Compound & Case & Method & Remark & Share of the assigned vibration in the band [%] \\
\hline
amorphous SiO$_{2}$ with 4.1 OH/nm² & band of the rock of CH3 bonded to N (the lower in wavenumber of 2 such; 3 modes per cell) at the reacting site after the step O-H* + Hf(NEtMe)4 → O-Hf(NEtMe)3* + HNEtMe, slab model with a cell area of 1.5 nm² & r2SCAN+rVV10 & one small patch, and a learned potential made the glass; the product may have lower forms & 65 \\
hydroxylated α-Al$_{2}$O$_{3}$(0001) surface with 15.3 bridging OH groups per nm² & band of the bend of OH bonded to two Al (the 3rd highest in wavenumber of 3 such; 4 modes per cell) at the reacting site after the step O-H* + O-MoF5* → (O)2MoF4* + HF (earlier: MoF6 binds at O-H and loses F as HF), slab model with a cell area of 1.4 nm² & r2SCAN+rVV10 & the product may have lower forms & 70 \\
clean (110) surface of molybdenum & band of the rock of CH3 bonded to N (the highest in wavenumber of 4 such; one mode per cell) at the reacting site before the step NMe2* + H* → HNMe2 (earlier: HNMe2 dissociates at a bond to H), slab model with a cell area of 1.1 nm² & r2SCAN+rVV10 & - & 74 \\
(0001) surface of β-Si$_{3}$N$_{4}$ bearing 6.0 NH$_{2}$ and 6.0 NH per square nanometer & band of the bend of NH bonded to two Si (the 3rd highest in wavenumber of 3 such; one mode per cell) at the reacting site after the step N-H* + HfBr4 → N-HfBr3* + HBr, slab model with a cell area of 1.5 nm² & r2SCAN+rVV10 & the product may have lower forms & 59 \\
amorphous InGaZnO$_{4}$ with 6.9 OH/nm² & band of the rock of SiH3 bonded to O (mixed with the skeletal bend at SiH3 bonded to O; 2 modes per cell) at the reacting site before the step O-SiH3* + H2O → O-SiH2(OH)* + H2 (earlier: SiH3(NiPr2) binds at O-H and loses NiPr2 as HNiPr2), slab model with a cell area of 1.2 nm² & r2SCAN+rVV10 & one small patch, and a learned potential made the glass & 75 \\
clean (0001) surface of ruthenium & band of the rock of CH3 bonded to C (mixed with the C-C stretch of CH3 bonded to C; the 3rd highest in wavenumber of 5 such; 4 modes per cell) at the reacting site after the step SiH3(NiPr2) → SiH3* + NiPr2*, slab model with a cell area of 1.0 nm² & r2SCAN+rVV10 & the product may have lower forms & 65 \\
hydroxyl-terminated monoclinic HfO$_{2}$($\bar{1}$11) with 2.3 terminal and 2.3 bridged OH per nm² & band of the antisymmetric Ru-C stretch of CH bonded to two C and Ru (one mode per cell) at the reacting site after the step O-H* + RuCp2 → O-Ru(C5H5)* + CpH, slab model with a cell area of 1.3 nm² & r2SCAN+rVV10 & the product may have lower forms; less sure, as it couples to atoms that were held & 57 \\